Within HSE06@PBE, Hf4SnGeSi2O16 (P-4m2) (+1.6% uniaxial strain along [001]) is found to have a theoretical Eg^dir of 5.452 eV.
Hg2Ga (P-62m, hexagonal) was studied in DFT-PBE, where its average volume per atom equals 24.6 Å^3/atom.
ordered Nb0.5Ta0.5O2 (Cmmm, orthorhombic) was studied in r2SCAN+D3(BJ) (remark: doubtful: it includes the strain energy of another functional's geometry), where its E_form equals -2.78 eV/atom.
Within r2SCANh, Cs2Cu2TiSe4 (P42/mcm, tetragonal) (under 0.5 GPa) is found to have a theoretical electronic band gap of 2.16 eV.
Within PET-OMat-S (machine-learned potential), SrPbSnTiO6 (I-4, tetragonal) (+0.75% (100) biaxial strain) is found to have an average volume per atom of 13.2 Å^3/atom.
InGaS2 (R3m) (+2% biaxial strain in the (0001) plane) was studied in DFT (LDA), where its electron band mass equals 0.11 m_0.
Within DFT-PBE, In3Al4P3As4 (R3m, rhombohedral) (+1.6% (0001) biaxial strain) is found to have a hole eff. mass (directional harmonic avg.) of 0.228 m_0.
Ba2O3 (I41md, tetragonal) was studied in DFT-PBEsol, where its theoretical electronic band gap equals 3.11 eV.
Within DFT-PBE, Sr2HfZrO6 (P4/m) is found to have an E_form of -3.35 eV/atom.
Within r2SCAN+rVV10, GaNbO4 (I-4m2) (remark: doubtful) is found to have an electron band mass of 0.57 m_0.
Within DFT-PBE, ZrMoCS (P3m1) (P3m1 order with 50% unlike pairs) (remark: doubtful: it includes the strain energy of another functional's geometry) is found to have a relative energy vs. the P-6m2 ordering with 100% heteroatomic pairs of 16.32 meV per atom.
ordered Mg0.5Zn0.5O (P3m1, trigonal) (under +4.5% shear between [1-100] and [11-20]) was studied in MACE-MPA-0 (machine-learned potential), where its E_strain equals 3.390 meV per atom and its τ equals 1.959 GPa.
PtFe5 (Cmmm, orthorhombic) was studied in DFT-PBE, where its D(E) averaged from about 0.2 eV below to about 0.2 eV above EF equals 0.613 states/eV per atom, its spin polarization near the Fermi level equals -48.10 % and its largest local spin magnetic moment μ_spin equals 2.813 μB.
ordered Hg0.5Zn0.5Se (P3m1, trigonal) (at the lattice parameters of HgZnS2) was studied in DFT-PBEsol (remark: without LO-TO splitting), where its highest-frequency Γ mode without LO–TO splitting equals 264 cm^-1.
CsBa2 (P63/mmc, hexagonal) was studied in PW91, where its E_form equals 0.14 eV/atom.
SrPbZr2O6 (P4/mmm) was studied in DFT-PBEsol (remark: doubtful), where its electron band mass equals 0.82 m_0.
Within DFT-PBE, Ru2CTe (Pmn21, orthorhombic) (-1.6% (001) biaxial strain) is found to have a unit-cell parameter a of 2.995 Å, a unit cell dimension b of 7.356 Å, a c of 5.620 Å, a density of 9.165 g/cm3, a ⟨dNN⟩ of 2.153 Å and a d_min(Te–first shell) of 2.632 Å.
Within SCAN, TiTaGe2 (Pmm2, orthorhombic) (remark: doubtful: it includes the strain energy of another functional's geometry) is found to have an E_form of -0.34 eV/atom.
ordered SnS0.5Se0.5 (R-3m, rhombohedral) (-1% (10-10) biaxial strain) was studied in DFT (LDA), where its lowest optical-branch frequency at the BZ center (negative for an imaginary mode) equals -30.11 cm^-1.
Within PBE+D3(BJ), LaTe2 (P63/mmc) is found to have an E_form of -1.03 eV/atom.
Ga4NSb3 (Amm2, orthorhombic) was studied in DFT-PBE, where its average volume per atom equals 24.9 Å^3/atom.
MnCrF4 (Cmmm) was studied in DFT-PBEsol, where its density of states at the Fermi level equals 0.369 states/eV per atom, its spin polarization near the Fermi level equals -100 % and its largest local spin magnetic moment μ_spin equals 4.483 μB.
Within vdW-DF-C09, Sc2GaN3 (P-3m1, trigonal) (remark: without LO-TO splitting) is found to have a highest-frequency Γ mode without LO–TO splitting of 649 cm^-1.
SnSi4CGe4 (Imm2) was studied in MACE-MPA-0 (machine-learned potential), where its average volume per atom equals 20.4 Å^3/atom.